Compound, Space group, System, experimental value, Functional, Remark, Result
MoSe2, -, "ultrathin sheet, +1.5% biaxial strain in its plane", -, HSE06@PBE, -, computed band gap 1.72 eV
Mg2PI, "R3m, #160", -, -, PBE+D3(BJ), -, shear modulus (Hill average) 10.48 GPa; Young's modulus (Hill average) 28.03 GPa; elastic constant C11 65.35 GPa; elastic constant C12 35.57 GPa; elastic constant C13 10.65 GPa
SrTaNb2O6, Amm2, +1.6% uniaxial strain along [001], -, LDA, -, computed band gap 0.00 eV
Mn3Ge, "P63/mmc, #194", +2.4% biaxial strain in the (10-10) plane, "unstrained Mn3Ge (hexagonal DO19, P63/mmc): a = 5.36, c = 4.32 Å", PBE, -, lattice constant c 4.279 Å; density 7.955 g/cm³; mean distance to the nearest neighbour 2.468 Å; shortest distance from Ge to its first shell of neighbours 2.529 Å; longest distance from Ge to its first shell of neighbours 2.714 Å; strain normal to the (10-10) plane -2.214 %
ordered Sn0.2Si0.8, "R3m, #160", -, -, PET-OMat-S (machine-learned potential), -, volume 23.2 Å³ per atom
LaLuO3, "P21/m, #11", -1.2% biaxial strain in the (100) plane, -, PBEsol, -, longest distance from O to its first shell of neighbours 2.573 Å; strain normal to the (100) plane 1.358 %
HfSeTe, "P-3m1, #164", -, -, PBE, doubtful: it includes the strain energy of another functional's geometry, energy of formation -0.97 eV per atom
ordered CuGa0.5In0.5O2, "P-3m1, #164", -, -, SevenNet-0 (machine-learned potential), -, elastic constant C44 13.65 GPa
LaSi2, "P6/mmm, #191", -, LaSi2 (I41/amd): formation enthalpy -183 kJ/mol (298 K), PET-OMat-S (machine-learned potential), -, energy of formation -0.65 eV per atom
CdZn2Se3, P3m1, -, -, PBE+D3, -, hole mass (harmonic mean over directions) 0.220 m_e
InGa5N6, "Cm, #8", +1% uniaxial strain along [001], -, LDA, -, mean electron mass 0.15 electron masses
AlB2-type TaB2, "P6/mmm, #191", -, -, PBEsol, -, elastic constant C13 210.7 GPa; elastic constant C33 483.4 GPa; elastic constant C44 232.8 GPa; Poisson's ratio (Hill average) 0.225; longitudinal speed of sound in a polycrystal 6.989 km/s; transverse speed of sound in a polycrystal 4.165 km/s